DFT results

1. BaLaMnSe₃ in Cmcm, No. 63: r2SCAN+rVV10 cell volume per atom 28.3 Å³ per atom
2. C₁₃H₁₁NNiO₆ in P1̄, No. 2: r2SCAN+rVV10 cell volume per atom 9.3 Å³ per atom
3. Mn₅Te₈ in P3̄m1, No. 164: r2SCAN+rVV10 cell volume per atom 26.1 Å³ per atom
4. La₂CoPd₃Ge₄ in P4mm, No. 99: r²SCAN cell volume per atom 18.7 Å³ per atom
5. AgSn5 in Cmmm: r²SCAN cell volume per atom 25.9 Å³ per atom
6. BaEr₄Si₅O₁₇ in P2₁/m, No. 11: r²SCAN cell volume per atom 13.1 Å³ per atom
7. Ag4I3Br in I-42m: r2SCAN+rVV10 cell volume per atom 33.3 Å³ per atom
8. Cs₂CaAt₂Cl₂ in I4/mmm, No. 139: r2SCAN+rVV10 cell volume per atom 40.8 Å³ per atom